DFT results

r²SCAN gives Sr2Pd3AlSi4 [P-4m2] a mean Bader atomic volume of strontium of 17.3 Å³, a mean Bader atomic volume of palladium of 21.8 Å³, a mean Bader atomic volume of aluminum of 8.8 Å³ and a mean Bader atomic volume of silicon of 19.4 Å³.
r2SCAN+U gives U2O2Cl5 [Cmmm] a mean Bader atomic volume of uranium of 17.2 Å³, a mean Bader atomic volume of oxygen of 16.9 Å³ and a mean Bader atomic volume of chlorine of 30.8 Å³.
r²SCAN predicts that Cs3Cu5O4 [P21/c] has a mean Bader atomic volume of cesium of 37.7 Å³, a mean Bader atomic volume of copper of 20.5 Å³ and a mean Bader atomic volume of oxygen of 15.0 Å³.
r2SCAN+rVV10 predicts that K2BaBr6 [P-1] has a mean Bader atomic volume of potassium of 21.4 Å³, a mean Bader atomic volume of barium of 28.3 Å³ and a mean Bader atomic volume of bromine of 38.8 Å³.
r2SCAN+rVV10 predicts that C11H9Cl2N3O4 [P-1] has a mean Bader atomic volume of carbon of 8.6 Å³, a mean Bader atomic volume of hydrogen of 4.6 Å³, a mean Bader atomic volume of oxygen of 16.5 Å³, a mean Bader atomic volume of nitrogen of 16.6 Å³ and a mean Bader atomic volume of chlorine of 27.3 Å³.
r²SCAN gives ScZnSb2 [Cm] a mean Bader atomic volume of scandium of 12.0 Å³, a mean Bader atomic volume of zinc of 16.8 Å³ and a mean Bader atomic volume of antimony of 30.7 Å³.
r²SCAN gives La8Zn2Si [C2/m] a mean Bader atomic volume of lanthanum of 30.0 Å³, a mean Bader atomic volume of zinc of 31.5 Å³ and a mean Bader atomic volume of silicon of 34.7 Å³.
r²SCAN predicts that TiRhIrPt [Pmmm] has a mean Bader atomic volume of titanium of 8.6 Å³, a mean Bader atomic volume of rhodium of 14.7 Å³, a mean Bader atomic volume of iridium of 17.0 Å³ and a mean Bader atomic volume of platinum of 17.1 Å³.
r2SCAN+U+rVV10 gives KMnInBr4 [P21/m] a mean Bader atomic volume of potassium of 21.9 Å³, a mean Bader atomic volume of manganese of 14.6 Å³, a mean Bader atomic volume of indium of 31.2 Å³ and a mean Bader atomic volume of bromine of 40.8 Å³.
r²SCAN gives Li3Mg2SbO6 [C2/m] a mean Bader atomic volume of lithium of 3.1 Å³, a mean Bader atomic volume of magnesium of 4.5 Å³, a mean Bader atomic volume of antimony of 8.7 Å³ and a mean Bader atomic volume of oxygen of 14.4 Å³.
r²SCAN predicts that ZrAgInSn [Pmmm] has a mean Bader atomic volume of zirconium of 16.5 Å³, a mean Bader atomic volume of silver of 20.9 Å³, a mean Bader atomic volume of indium of 21.9 Å³ and a mean Bader atomic volume of tin of 24.7 Å³.
r2SCAN+rVV10 predicts that LaBiSe [I4/mmm] has a mean Bader atomic volume of lanthanum of 22.6 Å³, a mean Bader atomic volume of bismuth of 32.5 Å³ and a mean Bader atomic volume of selenium of 32.9 Å³.
r²SCAN gives sodium orthogermanate [P-1] a mean Bader atomic volume of sodium of 8.9 Å³, a mean Bader atomic volume of germanium of 8.5 Å³ and a mean Bader atomic volume of oxygen of 19.2 Å³.
r²SCAN gives TbCuAl [P-62m] a mean Bader atomic volume of terbium of 17.7 Å³, a mean Bader atomic volume of copper of 22.7 Å³ and a mean Bader atomic volume of aluminum of 16.6 Å³.
r²SCAN predicts that zinc titanium nitride [P3m1] has a mean Bader atomic volume of zinc of 10.2 Å³, a mean Bader atomic volume of titanium of 7.3 Å³ and a mean Bader atomic volume of nitrogen of 12.4 Å³.
r2SCAN+rVV10 gives In2(C2O4)(SeO3)2·4H2O [P-1] a mean Bader atomic volume of indium of 11.3 Å³, a mean Bader atomic volume of hydrogen of 1.8 Å³, a mean Bader atomic volume of carbon of 4.5 Å³, a mean Bader atomic volume of selenium of 15.8 Å³ and a mean Bader atomic volume of oxygen of 15.5 Å³.
r2SCAN+U gives ZnFeO3 [P-1] a mean Bader atomic volume of zinc of 8.8 Å³, a mean Bader atomic volume of iron of 7.0 Å³ and a mean Bader atomic volume of oxygen of 11.5 Å³.
r²SCAN predicts that Sc4SnGe2 [I-42d] has a mean Bader atomic volume of scandium of 12.4 Å³, a mean Bader atomic volume of tin of 36.1 Å³ and a mean Bader atomic volume of germanium of 32.0 Å³.
r2SCAN+U predicts that SrNiF6 [R-3] has a mean Bader atomic volume of strontium of 17.7 Å³, a mean Bader atomic volume of nickel of 6.0 Å³ and a mean Bader atomic volume of fluorine of 13.9 Å³.
r²SCAN predicts that La2PdAg [Amm2] has a mean Bader atomic volume of lanthanum of 25.0 Å³, a mean Bader atomic volume of palladium of 29.9 Å³ and a mean Bader atomic volume of silver of 28.9 Å³.
r²SCAN gives V3W [P4/mmm] a mean Bader atomic volume of vanadium of 11.8 Å³ and a mean Bader atomic volume of tungsten of 20.4 Å³.
r²SCAN predicts that Y2Cu3AuGa4 [P-4m2] has a mean Bader atomic volume of yttrium of 16.0 Å³, a mean Bader atomic volume of copper of 16.5 Å³, a mean Bader atomic volume of gold of 23.7 Å³ and a mean Bader atomic volume of gallium of 17.2 Å³.
r2SCAN+U gives CrO(SO4) [Pnma] a mean Bader atomic volume of chromium of 6.9 Å³, a mean Bader atomic volume of sulfur of 3.4 Å³ and a mean Bader atomic volume of oxygen of 13.6 Å³.
r2SCAN+rVV10 gives Sr3Pb3SnS8 [R-3m] a mean Bader atomic volume of strontium of 19.0 Å³, a mean Bader atomic volume of lead of 25.5 Å³, a mean Bader atomic volume of tin of 15.1 Å³ and a mean Bader atomic volume of sulfur of 32.5 Å³.